Crystal, Symmetry, Case, Theory, Remark, Surface energy [J/m2]
intermetallic Ba₄Au₃ (101̄1), R3̄m, 9.4-Å-thick slab, SCAN+rVV10, doubtful: it includes the strain energy of another functional's geometry, 0.57
Y₃PTe₂ (101̄0), P3̄m1, 3.6-Å-thick slab, r²SCAN+SOC, -, 0.98
TiIr3, P63/mmc, "(10-11) surface, 9.6 Å film", PET-MAD-S 1.6 (machine-learned potential), -, 3.27
technetium phosphide TcP₃, Pnma, "(010)-oriented surface, 7.7-Å-thick slab", HSE06, doubtful: it includes the strain energy of another functional's geometry, 1.75
Mg₃SSe₂ (010), Cc, 18.6-Å-thick slab, LDA, doubtful: it includes the strain energy of another functional's geometry, 0.68
hafnium platinum phosphide Hf₆PtP₂, P6̄2m, "(101̄0)-oriented surface, 6.3-Å-thick slab", r²SCAN, -, 1.79
intermetallic CoNi₅ (112̄0), P6̄m2, 7.3-Å-thick slab, HSE06, doubtful: it includes the strain energy of another functional's geometry, 1.50
nickel germanide NiGe, P4/nmm, "(001)-oriented surface, 9.6-Å-thick slab", r²SCAN+rVV10, -, 1.62